Calculated properties

According to GGA-PBE, the (010) surface plane of CdPbO2 (cadmium lead oxide) in P21/m (4.0 Å thick layer) has an electron affinity of 2.7 eV.
At the r2SCAN meta-GGA level, a two-dimensional structure of ZrHf2S3Se3 in Cm (number of layers: 1) shows an electron affinity of 5.1 eV.
According to LAK, the (100) surface of Cd2Hg3SeTe4 in Imm2 (4.6 Å film) has an electron affinity of 3.6 eV.
At the HSE06@PBE level, the (110) surface plane of 3C-SiC in F-43m (15.5-Å-thick slab passivated with hydrogen) shows an electron affinity of 3.0 eV.
According to GGA-PBEsol, the (010) surface plane of NbVO5 (niobium vanadium oxide) in Cm (3.7 Å thick layer) has an electron affinity of 4.7 eV.
At the GGA-PBE level, the (100) surface plane of Si2CN4 in Aea2 (5.5 Å thick layer) shows an electron affinity of 2.7 eV.
At the GGA-PBEsol level, the (100) surface plane of SnGeSi in C2/m (6.2-Å-thick slab passivated with hydrogen) shows an electron affinity of 3.7 eV.
According to HSE06@PBE, the (11-20) surface plane of ordered In0.5Al0.5Sb in P3m1 (6.7 Å thick layer) has an electron affinity of 4.3 eV.